Simulation summary

Task: estimate the HSE06+D3 result for Bi7S12Sb [Pm, no. 6].
Answer: average nearest-neighbor distance around Sb (CN = 3) 2.579 angstrom and average nearest-neighbor distance around Bi (CN = 3) 2.664 angstrom

Q: What does r²SCAN give for Sr4Ni4SbAs3N2 [P1]?
A: The average nearest-neighbor distance around Sb (CN = 3) is 2.529 angstrom.

Task: estimate the GGA-PBEsol result for As7O24SbZn12 [P1, no. 1].
Answer: average nearest-neighbor distance around Sb (CN = 3) 1.965 angstrom

Task: estimate the GGA-PBEsol result for AsAu6Cs2Rb4Sb3 [Pm, no. 6].
Answer: average nearest-neighbor distance around Sb (CN = 3) 2.655 angstrom and average nearest-neighbor distance around As (CN = 3) 2.516 angstrom

Task: estimate the rev-vdW-DF2 result for AsSb3Te3 [Pm, no. 6].
Answer: average nearest-neighbor distance around Sb (CN = 3) 2.967 angstrom and average nearest-neighbor distance around As (CN = 3) 2.815 angstrom